DFT results

Compound & Space group & Theory & Remark & Result \\
\hline
L12 LuAl$_3$ & Pm-3m & r2SCAN & - & states at the Fermi level per eV per atom of its element (Lu 5d) 0.43; states at the Fermi level per eV per atom of its element (Lu 4f) 0.005; states at the Fermi level per eV per atom of its element (Al 3p) 0.17 \\
α-LiGaO$_2$ & - & r2SCAN & - & distance to the next valence band 0.11 eV \\
Cu2 Pt1 Ti1 Zn1 & P2$_1$/m & r2SCAN & - & absorption of a small sphere in water (400 to 700 nm) 12 μm²/μm³; absorption of a small sphere in water (700 to 1350 nm) 4.0 μm²/μm³ \\
Ge2 Pt5 & C2/c & r2SCAN & - & states at the Fermi level 0.47 per eV per atom \\
Au1 Ba2 Bi5 & I4mm & r2SCAN+rVV10 & - & states at Fermi level with spin-orbit coupling 0.56 per eV per atom \\
Ga1 Mn1 Y1 & Pnma & r2SCAN & - & mean Bader charge (Y) 1.58 e; mean Bader charge (Mn) -0.04 e; mean Bader charge (Ga) -1.53 e \\
SrPu4O12 & C2/m & r2SCAN+U & - & nearest neighbours (Pu–O) 1.83 Å; nearest neighbours (Sr–O) 2.56 Å \\
Ag1 Cs2 Nb1 Se4 & Fddd & r2SCAN+rVV10 & - & elastic constant (C11) 56.6 GPa; elastic constant (C12) 14.0 GPa; elastic constant (C13) 7.6 GPa; elastic constant (C22) 23.0 GPa; elastic constant (C23) 11.0 GPa; elastic constant (C33) 25.6 GPa \\
Ag1 Au1 In3 Ir1 Y3 & P-6 & r2SCAN & - & computed band gap with spin-orbit coupling 0.00 eV \\
La2MnIr3 & R-3m & r2SCAN & metallic, and in good metals electrons carry most of the heat & bulk over shear modulus 3.13; longitudinal sound speed 3.95 km/s; transverse sound speed 1.87 km/s; mean sound speed 2.10 km/s; Debye temperature 234 K; minimum lattice thermal conductivity 0.60 W/(m K) \\
YbGeTeO6 & P312 & r2SCAN & - & states at Fermi level with spin-orbit coupling 0.62 per eV per atom \\
Al8 Rh4 Ti3 & Fm-3m & r2SCAN & - & formation energy -0.8 eV per atom \\
Ba3 Nb2 O9 Sr1 & P6$_3$/mmc & r2SCAN & - & energy above hull 13 meV/atom; cohesive energy 6.26 eV/atom; density 5.53 g/cm³ \\
B4 Co1 Ta1 & P6/mmm & r2SCAN & - & volume 8 Å³ per atom \\
Au2 Bi5 Ca4 & P2/m & r2SCAN+rVV10 & - & reflectance (450 nm) 55 %; reflectance (550 nm) 66 %; reflectance (633 nm) 69 %; reflectance (650 nm) 70 % \\
Ba2 Pd6 Sb1 Si1 & R-3m & r2SCAN & - & computed band gap with spin-orbit coupling 0.00 eV \\